DFT results

Within DFT (PBEsol), the (001) surface of WMo2Si6 (C222) (19.7 Å film) is found to have a work function of 4.27 eV.
Within DFT (PBE), the (010) face of ordered Hf0.5Ti0.5MoC2 (C2/m, No. 12) (4.7 Å film) is found to have a work function of 4.03 eV.
Within vdW-DF-cx, the (110) face of SrSi2 (I4_1/amd, No. 141) (7.7 Å film) is found to have a work function of 3.08 eV.
Within DFT (PBEsol), the (110) surface of MoSi2-type FeAl2 (I4/mmm) (10.5 Å film) (remark: doubtful) is found to have a work function of 4.46 eV.
A 2D form of MoSTe (R3m, No. 160) (5 layers) was studied in PBE+D3(BJ) (remark: doubtful), where its work function equals 3.33 eV.
The (010) surface of CaSn (Cmcm) (11.5 Å film) was studied in DFT (PBEsol), where its work function equals 2.57 eV.
Within DFT-LDA, the (101) surface of NiS (P42/mmc) (5.7 Å film) is found to have a work function of 5.49 eV.
Within rSCAN, a thin film exposing the (110) face of NbRh (about 8 Å thick, with Ir for the outermost Rh) is found to have a work function of 4.63 eV.
A 2D form of GeBi2Te4 (R3m, No. 160) (2 layers) was studied in HSE06 hybrid DFT (remark: doubtful: the step to a band edge, which was taken from another method's bands, may not hold here), where its work function equals 4.32 eV.
The (11-20) face of TiNbN2 (P-6m2, No. 187) (8.9 Å film) was studied in DFT (PBE), where its work function equals 3.90 eV.
A thin film exposing the (11-20) face of Li (about 8 Å thick) was studied in DFT (PBE), where its work function equals 2.97 eV.
The (001) face of AgCuSn (I4/mmm, No. 139) (12.8 Å film) was studied in DFT (PBE), where its work function equals 4.28 eV.
The (001) face of Ni3Al4 (C2/m, No. 12) (13.7 Å film) was studied in DFT (PBEsol), where its work function equals 4.24 eV.
The (001) surface of PbBi (Fm-3m) (16.0 Å film) was studied in DFT-LDA, where its work function equals 4.49 eV.
The (110) face of rock salt NiH (3.9 Å film) was studied in r2SCAN meta-GGA, where its work function equals 4.36 eV.
The (110) face of NaCl-type HfC (6.5 Å film) was studied in DFT (PBE), where its work function equals 3.21 eV. Experiment gives HfC (Fm-3m) a work function of 3.4 eV.
A 2D form of TaWSe4 (C2/m, No. 12) (3 layers) was studied in WC, where its work function equals 5.51 eV.
Within revPBE, the (100) face of HfNi2Si2 (I4/mmm, No. 139) (3.8 Å film) is found to have a work function of 4.13 eV.
Within BLYP, the (110) surface of B2 AlRu (Pm-3m) (10.5 Å film) is found to have a work function of 4.35 eV.
Within TPSS, Sn substituting for Sb (site 1 of 3) in a sheet of BiSb3Se6 (1 in 6) is found to have a work function of 5.24 eV.
Within PBE+D3(BJ), a 2D form of PdPtAsI (R3m, No. 160) (1 layer) (remark: doubtful) is found to have a work function of 4.75 eV.
Within DFT (PBEsol), the (100) face of ZrLi (P4/nmm, No. 129) (6.0 Å film) is found to have a work function of 3.13 eV.
The (11-20) face of delta-AuSn (P6_3/mmc, No. 194) (6.5 Å film) was studied in DFT (PBE), where its work function equals 4.42 eV.
A (111) film of MnPt3 (about 9 Å thick, with Ta for the outermost Mn) was studied in r2SCAN meta-GGA, where its work function equals 5.55 eV.
The (11-20) face of RuNiGe4 (R-3m, No. 166) (8.1 Å film) was studied in DFT (PBE), where its work function equals 4.52 eV.
Within DFT-LDA, the (110) face of Heusler MnCo2Si (Fm-3m, No. 225) (5.8 Å film) is found to have a work function of 5.08 eV.
The (11-20) face of Mn2SbBi (P-6m2, No. 187) (4.2 Å film) was studied in PW91, where its work function equals 4.23 eV.
The (110) face of InSn (P4/mmm, No. 123) (7.0 Å film) was studied in DFT (PBE), where its work function equals 3.98 eV.
Within DFT (PBEsol), a thin film exposing the (11-20) face of AuCd (about 8 Å thick) is found to have a work function of 4.43 eV.
A 2D form of TiOBr (Pmmn, No. 59) (1 layer) was studied in PBE+D3(BJ), where its work function equals 4.77 eV.
A thin film exposing the (001) face of TaC (about 11 Å thick) was studied in DFT (PBE), where its work function equals 3.60 eV.
The (10-10) face of WAl5 (P6_322, No. 182) (12.6 Å film) was studied in revPBE, where its work function equals 3.83 eV.